ClV⁺ in 3C-SiC with side Sn and back Sn at (−2, −2, −2)% strain | PBE (216 sites) | spin-Hamiltonian parameter D: 1192 MHz | E: 82.4 MHz | ¹³C isotropic hyperfine constant a at the C1 site: 124 MHz | anisotropic hyperfine constant b of ¹³C at C1: 16.1 MHz